Computed values

[r²SCAN+rVV10] polar Pca2₁ Hf0.5Zr0.5O2 containing Mg on 6.25% of cation sites together with compensating O-site vacancies on 3.12% of O sites, zero stress, single Hf15Zr15Mg2O62 SQS, homogeneous polarization switching via Pbcm, O ions crossing the cation planes (remark: this method missed its lab check; real films switch at far lower fields): intrinsic coercive field from the path's steepest slope (forward) = 20.2 MV/cm, intrinsic coercive field from the path's steepest slope (backward) = 14.2 MV/cm
[PBE0-D3(BJ)//ωB97X-D3(BJ)] dissociative attachment process e + RuF2Cl → F + RuFCl⁻ in the gas phase (remark: not checked against measurements): thermochemical threshold energy at 0 K = 1.23 eV
[transition-state theory on PBE0-D3(BJ)] gas-phase reaction Sn(tBu)(NMe2)3 + H2O → Sn(tBu)(NMe2)2(OH) + HNMe2 (remark: not checked against measurements; the reactants first form a complex; the barrier from the reactants' complex may be much higher): log10 of the rate per molecule in s⁻¹ under 100 Pa of the co-reactant (200 °C) = 2.4, log10 of the rate per molecule in s⁻¹ under 100 Pa of the co-reactant (300 °C) = 2.3, log10 of the rate per molecule in s⁻¹ under 100 Pa of the co-reactant (400 °C) = 2.3
[r²SCAN+rVV10] one Ga atom on substrate-free graphene with a hexagonal six-atom vacancy whose 6 undercoordinated edge atoms are exchanged for N, adsorbed state, 66-atom supercell of the sheet: work function (on the atom's side) = 4.04 eV
[r²SCAN+rVV10] 180° domain boundary on (31-40) in wurtzite AlN, IDB* structure, kink-kink separation 3.5 cells, kink-mediated wall motion using the existing kinks, ε_biax = -4% (⊥ polar axis) (remark: this method missed its lab check): expansion across the wall = 2 pm
[scalar-relativistic PBE0] an isolated pair of neutral Co and W atoms, lowest electronic state found, relative to the separate atoms (remark: not checked against measurements; lacks spin-orbit coupling, which matters here): interaction energy (1 Å apart) = 129.0 eV, interaction energy (1.1 Å apart) = 75.40 eV, interaction energy (1.2 Å apart) = 43.48 eV, interaction energy (1.3 Å apart) = 24.49 eV, interaction energy (1.4 Å apart) = 13.37 eV, interaction energy (1.5 Å apart) = 6.970 eV
[r²SCAN+rVV10//rev-vdW-DF2] reaction cyclo[CH(SiI2)CHCHCHCH]* → (Cp)* + SiI2* on Ni/Si-terminated NiSi(111) (remark: the same calculation in rev-vdW-DF2 missed its lab check): activation barrier from the adsorbed reactant = 0.61 eV
[LC-ωPBE-D3(BJ)/SMD//B3LYP-D4] cleavage of the Si–O bond in Si(OSiH3)(CH3)2-OSiH3, a molecular model of low-k organosilicate glass, by the HF2⁻ ion in water, 3 extra explicit H2O, [etchant] = 1 M, associative pathway (remark: this method missed its lab check): Gibbs energy barrier at 25 °C (largest rise from the reactants or any minimum reached first) = 88.0 kJ/mol, log10 of the Eyring rate per bond in s⁻¹ (25 °C, 1 mol/L of etchant) = -2.6
[ωB97M-V//ωB97X-D3(BJ)] gaseous MoCpCl2, name: dichloro(cyclopentadienyl)molybdenum: ground-state spin multiplicity = 4
[rev-vdW-DF2] hydroxylated monoclinic HfO2(-111) slab carrying 2.3 bridging and 2.3 terminal OH groups per square nanometer, band of the rock of CH2 bonded to C and S (mixed with the rock of CH3 bonded to C; one mode per cell) at the reacting site after the step OH* + EtSH → SEt* + H2O, cell area 1.3 nm² (remark: such values missed their lab check in r2SCAN+rVV10; the product may have lower forms): harmonic wavenumber = 743 cm-1
[r²SCAN+rVV10] benzaldehyde adsorbed on bare Cu2O(111), coverage 0.81 × 10¹⁴ cm⁻², molecular state: adsorption energy (negative if bound) = -1.70 eV
[DD-PBE0 on HSE06 geometries] low quartz (silicon dioxide), Si monovacancy neighboring Li at an interstitial site (V_Si–Li_i), charge -2, spin 1/2, about C1 symmetry, nucleus: O with 2 Si at 1.61 to 1.64 Å, 2.62 Å from the atom with the most spin (remark: HSE06, which gave the structure, may spread the hole too far): isotropic ¹⁷O hyperfine coupling a = -12.2 MHz, axial ¹⁷O hyperfine coupling b (A∥ = a + 2b) = -2.39 MHz, quadrupole coupling eQVzz/h of ¹⁷O = -5.71 MHz, net spin on the atom (in its Voronoi cell) = 0.012 electrons
[ωB97M-V//ωB97X-D3(BJ)] loss of O⁻ from gaseous Nb(O)H⁻ to give NbH (remark: not checked against measurements; unsure, as CCSD(T) disagrees; a ground state's spin is unsure): dissociation energy at 0 K = 7.09 eV
[RPBE + a wind-force scattering model] tantalum metal (space group Im-3m), exchange of a solute Ag atom with a neighboring Ta vacancy, hop length 2.86 Å, hop vector (0.5, 0.5, 0.5) in units of the lattice vectors a, b, c (remark: the same calculation in r2SCAN missed its lab check; the calculated sign isn't robust; its sign is often wrong in transition metals): electron-wind coefficient K, the wind's effective charge times the resistivity (negative if pushed along the electron flow) (current along the jump) = 37 μΩ cm
[r²SCAN ΔSCF on r²SCAN+rVV10 geometries] Mo(110), with half a layer of O in threefold hollows (2×1), surface Mo atom (bonded to O and 10 Mo, and to O of the adsorbate; 1.1 Å below the adsorbate-free surface's top heavy atom) beside intact adsorbed MeOH, coverage 0.89 per nm²: core-level Mo 3d5/2 binding energy (from the Fermi level, calibrated to one measured line) = 228.19 eV, core-level Mo 3d5/2 binding-energy shift (relative to the substrate's own line) = 0.30 eV, initial-state part of the Mo 3d5/2 shift (relative to the substrate's own line) = 0.44 eV, final-state (screening) part of the Mo 3d5/2 shift (relative to the substrate's own line) = -0.14 eV
[RPBE on r²SCAN+rVV10 geometries] one Ti atom on free-standing monolayer h-BN with a six-atom hole (one ring) (remark: the same calculation in r2SCAN+rVV10 missed its lab check): binding energy (at its deepest site, against the free atom, positive if bound) = 6.42 eV, energy relative to an adatom on the pristine sheet (at its deepest site) = -6.05 eV
[RPBE-D3//r²SCAN+rVV10] NEt3 adsorbed on diamond(100)-(2×1), with one H on each dimer atom, coverage 0.99 × 10¹⁴ cm⁻², molecular state (remark: not checked against measurements): adsorption energy (negative if bound) = -0.45 eV
[r²SCAN+rVV10] polar Pca2₁ HfO2 containing Er on 18.8% of cation sites together with compensating O-site vacancies on 4.69% of O sites, σ = 0, Hf26Er6O61 SQS (one configuration), monodomain, direction 1 = longest axis, direction 3 = +P defined from the fluorite structure (remark: not checked against measurements; the polar phase is strongly distorted; functionals disagree widely): piezoelectric constant d33 = -1.0 pm/V, piezoelectric constant d33,f of a clamped film (along c) = -0.06 pm/V
[optB88-vdW//rev-vdW-DF2] H abstraction from adsorbed SiHOC(CF3)(CHC(CF3)(O)), giving SiOC(CF3)(CHC(CF3)(O))* + H*, on Ru(0001) (remark: the same calculation in rev-vdW-DF2 missed its lab check): activation barrier from the adsorbed reactant = 0.17 eV
[GGA-PBEsol] F in an interstitial site at the commensurate RuAl(110)/TiN(111) interface with N termination on the TiN side, 1 solute per 1.64 nm², 13:21 surface unit cell match, twist angle 11.3°, TiN strain 1.7% and -1.2% (remark: the same calculation in r2SCAN missed its lab check; an idealized interface, with no sites tried inside the TiN; a lower, rearranged form isn't counted): Rice-Wang change in the work of separation per solute atom (negative if embrittling) (solute on the RuAl fracture surface) = -2.66 eV
[r²SCAN+rVV10] trimethyl(pyrrolidino)silane adsorbed on 4H-SiC(0001), with one OH on each top Si atom, coverage 1.02 × 10¹⁴ cm⁻², molecular state (remark: not checked against measurements; an idealized termination): adsorption energy (negative if bound) = -0.68 eV
[ωB97M-V/SMD//B3LYP-D4 with 12 explicit outer waters and a learned potential's vibrations] the aqueous conversion of [Sb(C6H4O2)(OH)(H2O)] (seesaw, singlet, ligand bound by 2 phenolic O) to [Sb(C6H4O2)(OH)(H2O)2] (square pyramidal, singlet, ligand bound by 2 phenolic O), balanced by liquid water; ligand, in any protonation state: catecholate (remark: not checked against measurements; unsure by about 10 kJ/mol): standard Gibbs energy change at 25 °C = 5.0 kJ/mol
[transition-state theory on ωB97M-V//r²SCAN+rVV10 with a CCSD(T) cluster correction] hydrogen-passivated silicon (001) 2×1 surface having SB steps with rebonded edge atoms, reaction SiH4(g) + H* → SiH3* + H2(g) (exchange with a surface group; the molecule's Si atom gives one of its own H atoms to the leaving group, and takes the surface's) at a surface Si atom that is rebonded to a step, 4.73 nm² surface cell (remark: not checked against measurements): log10 of the rate of crossing the barrier in s⁻¹ (from the gas at 1 Torr, per free site, 400 °C) = -11.8, log10 of the rate of crossing the barrier in s⁻¹ (from the gas at 1 Torr, per free site, 600 °C) = -7.8, log10 of the rate of crossing the barrier in s⁻¹ (from the gas at 1 Torr, per free site, 800 °C) = -5.3, log10 of the rate of crossing the barrier in s⁻¹ (from the gas at 1 Torr, per free site, 1000 °C) = -3.6, log10 of the rate constant of crossing the barrier in s⁻¹ (from the adsorbed state, 400 °C) = -4.8
[DD-r²SCAN] corundum (aluminum oxide), substitutional Ga on the Al site (Ga_Al), lowest formation energy configuration for each q (remark: the supercell may bias an open shell's anisotropy; not checked against measurements): lowest principal value of the elastic dipole (positive if it expands the crystal) (charge +1, Fermi level at the valence band top) = 3.5 eV, middle principal value of the elastic dipole (positive if it expands the crystal) (charge +1, Fermi level at the valence band top) = 7.4 eV, highest principal value of the elastic dipole (positive if it expands the crystal) (charge +1, Fermi level at the valence band top) = 12.5 eV
[RPBE//rev-vdW-DF2] I elimination from cyclo[C(CH2CH3)(SiI3)CHCHCHCH]* to give cyclo[C(CH2CH3)(SiI2)CHCHCHCH]* + I* on the Si-terminated (011) face of IrSi (b < a < c): activation barrier from the adsorbed reactant = 0.98 eV, energy of the transition state relative to the gas-phase reactant = 0.91 eV
[LAK on r²SCAN geometries] amorphous InGaZnO4 of low density (5.24 g/cm³), O atom (bonded to 2 In and 1 Zn; to 2 In, 1 Ga and 1 Zn without the defect; 3.37 Å from the defect) at an O vacancy holding one H (charge +1; as H on metal; the missing O was bonded to 2 Ga and 1 Zn; nearest metals Ga at 1.8 Å, Ga at 2.1 Å, Zn at 2.7 Å, In at 3.6 Å and In at 3.9 Å) (remark: such values missed their lab check; a learned potential made the glass): quadrupole coupling C_Q of ¹⁷O = 2.58 MHz
[HSE06 ΔSCF on r²SCAN+rVV10 geometries] hydroxyl-covered monoclinic ZrO2(-111) with a bridging OH density of 4.5 × 10¹⁴ cm⁻², C atom (bonded to 3 H and C) of intact adsorbed acetic acid, areal coverage of 0.75 per square nanometer (remark: not checked against measurements; at best metastable, as a reacted form is lower; a bond of the surface opens): core-level C 1s binding-energy shift (relative to C bonded to 3 H and C in gaseous AcOH) = -1.28 eV
[CCSD(T)//ωB97X-D3(BJ)] gas-phase reaction Al(C2H5)3 + HCl → Al(C2H5)2Cl + C2H6 (remark: the same calculation in ωB97M-V missed its lab check on activation energies): activation enthalpy at 298 K (from separated reactants, singlet path) = -4.4 kJ/mol
[rev-vdW-DF2//r²SCAN+rVV10] bare C54-TiSi2(001), tricarbonyl(trimethylenemethane)ruthenium adsorbed on a full inhibitor layer of butylphosphonic acid (bound by BuPO3H2 → PC4H10O3* + H*; 3.8 per nm²), 1.57 nm² cell (remark: not checked against measurements; the slab has a lower form): molecular adsorption energy (negative if bound) = -0.62 eV
[CCSD(T)//ωB97X-D3(BJ)] dissociative ionization of gaseous SiFCl2 into SiFCl + Cl⁺ + 2 e⁻ by electron impact (remark: not checked against measurements): thermochemical threshold energy at 0 K = 15.60 eV
[r²SCAN] planar-constrained hexagonal h-Ga0.75Sc0.25N with 16.7% of the cations replaced by Al, unstressed, disorder represented by a single Ga28Sc12Al8N48 quasirandom cell: lattice constant a = 3.414 Å, lattice constant c = 4.511 Å
[rev-vdW-DF2] CH3OH adsorbed on Ir(111): zero-point energy change on adsorption = 0.06 eV, net Bader charge on the adsorbate = 0.09 e, work function change on adsorption (one adsorbate per 1.03 nm²) = -0.88 eV, highest harmonic wavenumber of the adsorbate = 3523 cm-1